Computed values

According to transition-state theory on r2SCAN+rVV10, the reaction HfCp(NMe2)3 → Hf(C5H5)(NMe2)2* + NMe2* (HfCp(NMe2)3 = (cyclopentadienyl)tris(dimethylamido)hafnium) at a full inhibitor layer of ethanethiol (bound by EtSH → C2H5S* + ½ H2; 6.1 per nm²), less one molecule per cell, on bare Cu(111) (1.48 nm² cell, gas at 10 Pa) (remark: not checked against measurements; a surface atom is drawn up, over an unknown barrier; from a constrained structure, not a true saddle; with estimated vibrations) has a log10 A (s⁻¹), reaction from the adsorbed state, 250 °C of 9.8 and a log10 of the forward rate constant from the adsorbed state (s⁻¹) at 250 °C of -17.5.
According to transition-state theory on r2SCAN+rVV10, the reaction [C4H7O]* + RuCp2 → C5H5* + [C4H7O]Ru(C5H5)* (RuCp2 = bis(cyclopentadienyl)ruthenium) at a full inhibitor layer of butanal (bound by butanal → C4H7O* + ½ H2; 5.6 per nm²) on clean TiN(100) (supercell area 1.78 nm², p_gas = 10 Pa) (remark: not checked against measurements; from a constrained structure, not a true saddle; with estimated vibrations) has a log10 A (s⁻¹), reaction from the adsorbed state, 250 °C of 12.8 and a log10 of the forward rate constant from the adsorbed state (s⁻¹) at 250 °C of -42.0.
At the transition-state theory on r2SCAN+rVV10 level, the reaction Mo(cht)(CO)3 → Mo(cht)(CO)2* + CO (Mo(cht)(CO)3 = tricarbonyl(cycloheptatriene)molybdenum) at a full inhibitor layer of acetylacetone (enol) (bound by Hacac + NH2* → C5H7O2* + NH3; 3.4 per nm²), less one molecule per cell, on amorphous Si3N4 with 4.3 NH2 and 4.3 NH per nm² (1.16 nm² cell, gas at 10 Pa) (remark: not checked against measurements; from a constrained structure, not a true saddle; its edge-sharing tetrahedra may be unusually reactive; one patch of a glass that a learned potential made; the slab has a lower form; with estimated vibrations) shows a log10 A (s⁻¹), reaction from the adsorbed state, 250 °C of 12.3 and a log10 of the forward rate constant from the adsorbed state (s⁻¹) at 250 °C of -16.9.
At the transition-state theory on r2SCAN+rVV10 level, the reaction Hf(OtBu)4 → Hf(OtBu)3* + OtBu* (Hf(OtBu)4 = tetrakis(tert-butoxo)hafnium) at a full inhibitor layer of acetic acid (bound by AcOH → C2H3O2* + ½ H2; 7.4 per nm²), less one molecule per cell, on bare W(110) (1.48 nm² cell, gas at 10 Pa) (remark: not checked against measurements; from a constrained structure, not a true saddle; the inhibitors move aside, over an unknown barrier; with estimated vibrations) shows a log10 A (s⁻¹), reaction from the adsorbed state, 250 °C of 9.8 and a log10 of the forward rate constant from the adsorbed state (s⁻¹) at 250 °C of -40.9.
According to transition-state theory on r2SCAN+rVV10, the reaction Ti(NMe2)4 → Ti(NMe2)3* + NMe2* (Ti(NMe2)4 = tetrakis(dimethylamido)titanium) on a-HfO2 slab with 6.7 surface OH per nm² (supercell area 1.19 nm², p_gas = 10 Pa) (remark: this method missed its lab check on sticking probabilities; a lower path may exist; includes a rearrangement of the surface; one patch of a glass that a learned potential made; with estimated vibrations) has a log10 A (s⁻¹), reaction from the adsorbed state, 250 °C of 12.6 and a log10 of the forward rate constant from the adsorbed state (s⁻¹) at 250 °C of 2.4.
According to transition-state theory on r2SCAN+rVV10, the reaction O-H* + Ru(chd)(CO)3 → O-Ru(CO)3(chd·H)* (Ru(chd)(CO)3 = tricarbonyl(1,3-cyclohexadiene)ruthenium) at a full inhibitor layer of acetic acid (bound by AcOH + OH* → C2H3O2* + H2O; 3.4 per nm²) on a-SiO2 slab with 4.1 surface OH per nm² (supercell area 1.45 nm², p_gas = 10 Pa) (remark: not checked against measurements; one patch of a glass that a learned potential made; the slab has a lower form; with estimated vibrations) has a log10 A (s⁻¹), reaction from the adsorbed state, 250 °C of 12.5 and a log10 of the forward rate constant from the adsorbed state (s⁻¹) at 250 °C of -16.9.
According to transition-state theory on r2SCAN+rVV10, the reaction [C4H9O3P]H* + Ru(EtCp)2 → [C4H9O3P]Ru(EtCp)* + EtCpH (Ru(EtCp)2 = bis(ethylcyclopentadienyl)ruthenium) at a full inhibitor layer of butylphosphonic acid (bound by BuPO3H2 + OH* → PC4H10O3* + H2O; 5.6 per nm²), less one molecule per cell, on native copper oxide modeled as Cu2O(100) with 5.6 bridging OH nm⁻² (supercell area 1.43 nm², p_gas = 10 Pa) (remark: not checked against measurements; from a constrained structure, not a true saddle; the reference layer relaxed to a lower form; with estimated vibrations) has a log10 A (s⁻¹), reaction from the adsorbed state, 250 °C of 14.0 and a log10 of the forward rate constant from the adsorbed state (s⁻¹) at 250 °C of -33.8.
At the transition-state theory on r2SCAN+rVV10 level, the reaction [C4H7O]* + Ru(dmbd)(CO)3 → [C4H7O]Ru(dmbd)(CO)2* + CO (Ru(dmbd)(CO)3 = tricarbonyl(2,3-dimethylbutadiene)ruthenium) at a full inhibitor layer of butanal (bound by butanal → C4H7O* + ½ H2; 3.8 per nm²) on bare ruthenium(0001) (supercell area 1.57 nm², p_gas = 10 Pa) (remark: not checked against measurements; from a constrained structure, not a true saddle; the constraint may raise the top; the products lie above the transition state; with estimated vibrations) shows a log10 A (s⁻¹), reaction from the adsorbed state, 250 °C of 11.7 and a log10 of the forward rate constant from the adsorbed state (s⁻¹) at 250 °C of -10.7.
According to transition-state theory on r2SCAN+rVV10, the reaction BuSH → C4H9S* + H* (by C-H scission; BuSH = butanethiol) on clean (001) surface of C54-TiSi2 (supercell area 1.57 nm², p_gas = 10 Pa) (remark: this method missed its lab check on sticking probabilities; other bonds change too; the slab has a lower form; with estimated vibrations) has a log10 A (s⁻¹), reaction from the adsorbed state, 250 °C of 12.9 and a log10 of the forward rate constant from the adsorbed state (s⁻¹) at 250 °C of 3.8.
At the transition-state theory on r2SCAN+rVV10 level, the reaction Hf(NMe2)4 → Hf(NMe2)3* + NMe2* (Hf(NMe2)4 = tetrakis(dimethylamido)hafnium) at a full inhibitor layer of pyridine (bound by pyridine → C5H4N* + ½ H2; 4.6 per nm²), less one molecule per cell, on bare molybdenum(110) (supercell area 1.54 nm², p_gas = 10 Pa) (remark: not checked against measurements; with estimated vibrations) shows a log10 A (s⁻¹), reaction from the adsorbed state, 250 °C of 9.0 and a log10 of the forward rate constant from the adsorbed state (s⁻¹) at 250 °C of -8.9.
At the transition-state theory on r2SCAN+rVV10 level, the reaction GeH4 → GeH3* + H* on amorphous Al2O3 with 7.2 OH per nm² (1.11 nm² cell, gas at 10 Pa) (remark: this method missed its lab check on sticking probabilities; includes a surface proton's move; one patch of a glass that a learned potential made; the slab has a lower form; with estimated vibrations) shows a log10 A (s⁻¹), reaction from the adsorbed state, 250 °C of 12.8 and a log10 of the forward rate constant from the adsorbed state (s⁻¹) at 250 °C of -0.1.
At the transition-state theory on r2SCAN+rVV10 level, the reaction Mo(MeCp)(CO)2(NO) → Mo(MeCp)(CO)(NO)* + CO* (Mo(MeCp)(CO)2(NO) = dicarbonyl(methylcyclopentadienyl)(nitrosyl)molybdenum) on bare cobalt(0001) (supercell area 0.84 nm², p_gas = 10 Pa) (remark: this method missed its lab check on sticking probabilities; a higher saddle may lie on the way) shows a log10 A (s⁻¹), reaction from the adsorbed state, 250 °C of 13.2 and a log10 of the forward rate constant from the adsorbed state (s⁻¹) at 250 °C of 9.6.
At the transition-state theory on r2SCAN+rVV10 level, the reaction O-H* + Ru(EtCp)(NC4H4) → O-Ru(NC4H4)* + EtCpH (Ru(EtCp)(NC4H4) = (ethylcyclopentadienyl)(pyrrolyl)ruthenium) on a-TiO2 slab with 4.1 surface OH per nm² (supercell area 1.46 nm², p_gas = 10 Pa) (remark: this method missed its lab check on sticking probabilities; one patch of a glass that a learned potential made; the saddle may be that of another motion; with estimated vibrations) shows a log10 A (s⁻¹), reaction from the adsorbed state, 250 °C of 13.2 and a log10 of the forward rate constant from the adsorbed state (s⁻¹) at 250 °C of -5.8.